First-principles data

SrGeS2 (C2/m) | HSE06 | calculated band gap 0.88 eV
intermetallic V₂CrCo₃ (Cmmm, no. 65) | r2SCAN | bulk modulus K 199 GPa